First-principles data

formula; symmetry; system; functional; remark; result
reaction Ru(CH2CHCHCH2)(PhEt)* → Ru(CH2CHCHCH2)* + PhEt* on Ru(0001) precovered with 1.3 PhEt per nm²; -; 1.59 nm² cell, PhEt: ethylbenzene; optB88-vdW//rev-vdW-DF2; "the same calculation in rev-vdW-DF2 missed its lab check on clean surfaces' barriers; an earlier saddle may be higher"; "transition-state energy relative to the adsorbed reactant 0.06 eV; saddle-point energy with respect to the gaseous reactant -2.60 eV"
reaction Sc(SiH3)Cl2(g) + e⁻ → ScCl2⁻(g) + SiH3(g); -; -; ωB97M-V//ωB97X-D3(BJ); not checked against measurements; thermochemical threshold at 0 K 0.79 eV
elementary step SiCl2N(CH3)2* + * → SiClN(CH3)2* + Cl* on TaSi2(10-12) with Si termination; -; -; RPBE//rev-vdW-DF2; the barrier may be far too high, as the path may not begin at the reactant's lowest pose; transition-state energy relative to the adsorbed reactant 0.80 eV
scandium-doped ZrO2 in the polar Pca2_1 phase, Sc on 6.25% of cation sites with compensating V_O on 1.56% of O sites; -; (111) film at +2% biaxial strain, one quasi-random Zr30Sc2O63 cell; r²SCAN+rVV10; -; "average Bader charge of Sc 2.12 e; average Bader charge of Zr 2.69 e; average Bader charge of O -1.35 e"
SiH(NMe2)3 adsorbed on α-cristobalite SiO2(101) with 4.9 single silanols per nm²; -; coverage 0.61 per nm², intact; r²SCAN+rVV10; -; "minimum H-bond length, surface O-H···N (H···acceptor distance) 1.62 Å; largest change in Si-N bond length on adsorption 0.055 Å; largest change in C-N bond length on adsorption 0.022 Å; largest change in C-H bond length on adsorption -0.010 Å"
the reaction Ti(NH2)F3* + H* → Ti(NH2)F2* + HF* on N/Ti-terminated TiN(100); -; -; r²SCAN+rVV10//rev-vdW-DF2; "the same calculation in rev-vdW-DF2 missed its lab check; freeing the products takes more than this barrier; a reactant or product has no intact minimum"; reaction barrier referenced to the separately adsorbed reactants 2.62 eV
the gas-phase dissociative electron attachment e⁻ + IrH3 → IrH2 + H⁻; -; -; CCSD(T)//ωB97X-D3(BJ); not checked against measurements; thermochemical threshold at 0 K 2.50 eV
β-Si3N4(0001) surface bearing 6.0 OH and 6.0 NH per square nanometer; -; ordered monolayer of the silanetriol C10H7F17O3Si (O-H* + R-Si(OH)3 → O-Si(OH)2R* + H2O, R = 1H,1H,2H,2H-perfluorodecyl), 2 molecules per nm², 1 per cell; optB88-vdW on rev-vdW-DF2 geometries; "not checked against measurements; the silanes aren't cross-linked"; energy of reaction per attached molecule starting from the unfunctionalised substrate and the gas (negative if downhill) -1.75 eV
CH2NH/Mo(321) adsorption system; -; -; optB88-vdW//rev-vdW-DF2; the same calculation in rev-vdW-DF2 missed its lab check; "adsorption energy E_ads (negative = bound) -2.58 eV; formation energy referenced to gas-phase CH4, NH3 and H2 -0.23 eV"
WN; #221; Mn solute, rich limits set by the pure elements or spontaneous vacancies, ignoring other compounds; r²SCAN; "not checked against measurements; this route is in doubt"; "activation energy for interstitial diffusion at equilibrium under W-rich conditions, referenced to the most stable site 5.77 eV; activation energy for interstitial diffusion at equilibrium under N-rich conditions, referenced to the most stable site 5.77 eV"
C(C)CCHCHCH ring adsorbed on Al/Sc-terminated Al3Sc(111); -; -; RPBE//rev-vdW-DF2; the same calculation in rev-vdW-DF2 missed its lab check; formation energy relative to CH4(g) and H2(g) 9.16 eV
the gas-phase dissociative electron attachment e⁻ + Sn(vinyl) → Sn + C2H3⁻; -; -; PBE0-D3(BJ)//ωB97X-D3(BJ); "not checked against measurements; an atom's spin-orbit lowering may be too small"; thermochemical threshold at 0 K 2.09 eV
polar orthorhombic (Pca21) HfO2 with 12.5% Ce on the cation sites, the dopants filling adjacent cation planes in turn, normal to the b axis; -; stress-free, Hf28Ce4O64 cell, single domain, axis 1 the long one and 3 along the polarization as counted from fluorite; HSE06; not checked against measurements; "e33 piezoelectric coefficient -1.59 C/m2; e31 piezoelectric coefficient -1.85 C/m2; e32 piezoelectric coefficient -1.34 C/m2; e15 piezoelectric coefficient -0.27 C/m2; e24 piezoelectric coefficient 0.56 C/m2"
wz-GaN:Zn,Zr with 16.7% Zn and 16.7% Zr as percentages of all cation sites; -; (0001) film at +2% biaxial strain, one quasi-random Ga32Zn8Zr8N48 cell, single domain; r²SCAN+rVV10; not checked against measurements; "e33 piezoelectric coefficient 2.26 C/m2; e31 piezoelectric coefficient -0.34 C/m2; e15 piezoelectric coefficient -0.18 C/m2; thin-film piezoelectric stress constant e31,f (clamped) -1.37 C/m2"
wet-etch step in which aqueous F⁻ breaks the Si-Sn bond of the SiGeSn cluster model Si(OH)3-SnH3; -; 3 further explicit waters, etchant at 1 mol/L, associative path; ωB97M-V/SMD//B3LYP-D4; this method missed its lab check; "gas-phase electronic energy component of the Gibbs free energy of activation at 25 °C 74.6 kJ/mol; implicit solvation term in ΔG‡ (25 °C) -23.6 kJ/mol; ΔZPE‡ at 25 °C -13.7 kJ/mol; thermal enthalpy contribution to the Gibbs free energy of activation at 25 °C 0.5 kJ/mol; entropy term (-TΔS) of the free energy barrier at 25 °C -0.5 kJ/mol"
amorphous InGaZnO4 generated with a cooling rate of 3 K/ps; -; "In atom (neighbours O at 2.09, 2.13, 2.15, 2.24, 2.25 and 2.26 Å; nearest metal Ga at 2.89 Å; 2.22 Å from the defect) at an O vacancy (charge +2; the missing O was bonded to 3 In; nearest metals In at 2.2 Å, In at 2.3 Å, In at 2.4 Å, Zn at 2.8 Å and Ga at 3.4 Å)"; r²SCAN; "not checked against measurements; a learned potential made the glass; includes a lasting rearrangement of the glass; without the cell's charged background, about 0.2 eV higher per unit of positive charge; with the core hole its sign may differ"; "initial-state ΔBE(In 1s) vs. the In mean in the defect-free film 0.07 eV; initial-state chemical shift of the In 1s XPS binding energy from the same atom's defect-free value 0.69 eV"